Simulation summary

When a C atom (bonded to H, O and 2 C; one of 3 alike) of intact adsorbed Al(OiPr)3 on (101) face of alpha-cristobalite SiO$_2$ carrying 4.9 hydroxyls per square nanometre as single silanols (surface coverage 0.61 nm⁻²) is calculated with HSE06 ΔSCF on r²SCAN+rVV10 geometries (remark: not checked against measurements), the core-level C 1s binding-energy shift (relative to C bonded to H, O and 2 C in gaseous Al(OiPr)3) is -0.38 eV.